- O-vacancy center near the dielectric/semiconductor interface of HfO2/SiO2/s-Si0.75Ge0.25(001) (strained to Si), 2.6 Å into the amorphous SiO2 from interface 1, the upper (001) face of Si0.75Ge0.25 against SiO2, total charge 0, reaction: among the atoms of Si-Si + H2, a step that breaks H-H and forms Hf-O, Si-H and Si-H: DFT-HSE06 (remark: one path at one site in one model; a more direct path may be much lower; not checked against measurements) energy of the transition state with respect to the neutral site plus free H2 1.80 eV